Simulation summary

HSE06 predicts that Ca$_3$MgO$_{32}$V$_{12}$ (C2/m) has a formation energy per atom of -2.61 eV per atom.

the study of doping limits (r2SCAN, against HSE06's band edges) predicts that chalcopyrite-type CuN$_2$P has an n-type pinning energy below the CBM of 2.32 eV, a Fermi-level limit for hole doping, measured upward from the top of the valence band of -1.36 eV and a max(n-type doping limit below CBM, p-type doping limit above VBM) of 2.32 eV.

the RPA on the rivals' mixture (on r2SCAN's orbitals) predicts that HgMg$_2$Se$_4$Zn (I-42m) has a RPA energy relative to competing phases of 25 meV/atom.

r2SCANh predicts that ordered Sc$_{0.25}$Al$_{0.75}$N (Amm2) has a formation energy per atom of -1.59 eV per atom.

r2SCAN predicts that the Fe$_3$Mn$_2$ (20-1) surface (C2/c) has a surface energy γ of 1.98 J/m2.

G0W0 from r2SCAN predicts that α-lithium aluminate (R-3m) has a theoretical difference between the direct and fundamental G0W0 band gaps without excitonic effects of 0.11 eV.

r2SCAN, harmonic predicts that MAX-phase CGaSc$_2$ has a lowest optical phonon frequency ω$_{opt}$(Γ) in r2SCAN (< 0 if imaginary) of 64 cm^-1, a highest Γ-point phonon frequency without LO-TO splitting (r2SCAN) of 539 cm^-1, a lowest r2SCAN phonon frequency at zone-boundary points q = G/2 (negative if imaginary) of -19 cm^-1, a r2SCAN most negative phonon frequency (0 if no imaginary modes) of -19 cm^-1 and an ω$_{max}$ (r2SCAN) of 616 cm^-1.

r2SCAN gives RbNdS2 (R-3m) (remark: 4f moments left out) a magnetic moment of 0.00 μB per atom.